Calculated properties

FeGa₅ (I4/mcm, no. 140), Zn_Ga defect (2-fold site), on 1 of 20 sublattice sites / PBEsol+DMFT / largest lasting moment of a d shell in the paramagnet: 0.611 μB / largest instantaneous moment of a d shell: 1.776 μB
PdAgF4 (P21/c) / PBEsol+DMFT / largest lasting moment of a d shell in the paramagnet: 1.604 μB / largest instantaneous moment of a d shell: 1.728 μB
ZrWCoSi₂ (I-4m2, no. 119), V_Co× defect, cell size N_atoms = 25 / PBEsol+DMFT / largest lasting moment of a d shell in the paramagnet: 0.544 μB / largest instantaneous moment of a d shell: 1.507 μB
LaRuNiAs2 (P4/nmm) / PBEsol+DMFT / largest lasting moment of a d shell in the paramagnet: 0.089 μB / largest instantaneous moment of a d shell: 1.478 μB / mass enhancement of the quasiparticles: 1.139